Calculated properties

When an O-vacancy–2H complex near the interface of an orthorhombic Hf0.5Zr0.5O2(100) layer on amorphous SiO2 (within non-crystalline SiO2, 5.7 Å from interface no. 1) is calculated with r2SCAN meta-GGA (remark: one site in one model; includes a wider rearrangement of the stack; not checked against measurements), the binding energy (positive if bound) relative to 2 separate atoms of interstitial H 2.8 Å into the amorphous SiO2 (Fermi level at the VBM of orthorhombic Hf0.5Zr0.5O2) is -2.58 eV and the binding energy (positive if bound) relative to 2 separate atoms of interstitial H 2.8 Å into the amorphous SiO2 (Fermi level at mid-gap of orthorhombic Hf0.5Zr0.5O2) is 1.87 eV.